Crystal & Space group & System & Functional & Density of states within about 0.2 eV of the Fermi level [states/eV per atom] \\
\hline
PtAu$_{8}$(001) slab & I4/mmm & 8.1 Å film & EV93 & 0.303 \\
Pt$_{5}$Al(110) slab & P4/mmm & 9.8 Å film & r²SCAN+SOC & 0.989 \\